Formula; Symmetry; Case; Functional; Average volume per atom [A^3/atom]
C3BrN; P21/m; at 2 GPa; HSE06+D3; 17.1